Simulation summary

## detachment of acac from SiH3 in SiH3OC(CH3)(CHC(CH3)(O))* on Mo(110), with both fragments remaining adsorbed, acac: acetylacetonate
rev-vdW-DF2 results
remark: not checked against measurements; a lower, chelated state may have been missed
reaction energy (each species adsorbed separately): -0.66 eV

## CH2OH(ads) → HCHO(ads) + H(ads) on the Ru(0001) surface
r2SCAN+rVV10//rev-vdW-DF2 results
remark: not checked against measurements
reaction energy (each species adsorbed separately): -0.47 eV